Simulation summary

| compound | symmetry | system | theory | mean distance from Ru to its 12 nearest neighbours [Å] | mean distance from Pd to its 12 nearest neighbours [Å] |
|---|---|---|---|---|---|
| PdRuCo8 | P2/c | 2 + 2 superlattice | PBEsol | 2.534 | 2.554 |